First-principles data

NSnTi2 (P63/mmc) / OFR2 / magnetic moment: 0.00 μB per atom
Sn2Se3 (Pnma) / r²SCAN+rVV10 / mean surface energy of the equilibrium shape: 0.30 J/m² / share of the equilibrium shape on its main form of face: 32 % / flatness of the equilibrium shape: 1.23 / elongation of the equilibrium shape: 1.69 / sphericity of the equilibrium shape: 0.86 / formation energy of a 5 nm particle: -0.382 eV per atom